First-principles data

[r2SCAN meta-GGA] Mn2Be3Si (space group R-3m): site magnetic moment (max.) = 2.75 Bohr magnetons, magnetization = 1.00 T, abs(P(EF)) = 13 %, energy of the lowest non-ferromagnetic order relative to the ferromagnetic state = 31 meV per magnetic atom
[r2SCAN+U] ZnMnO₂ (space group Cm): site magnetic moment (max.) = 4.00 Bohr magnetons, magnetization = 0.00 T, energy of the lowest non-ferromagnetic order relative to the ferromagnetic state = -103 meV per magnetic atom
[r2SCAN+rVV10] MoCl2F (space group C2/m): site magnetic moment (max.) = 1.44 Bohr magnetons, magnetization = 0.00 T
[r2SCAN+U] AgUF6 (space group R-3) (remark: the magnetic order is undecided): site magnetic moment (max.) = 0.89 Bohr magnetons, magnetization = 0.08 T, energy of the lowest non-ferromagnetic order relative to the ferromagnetic state = 0.0 meV per magnetic atom